When silver indium tungsten oxide (AgInW2O8) in #82 is calculated with LDA, the effective mass of electrons is 0.74 m₀.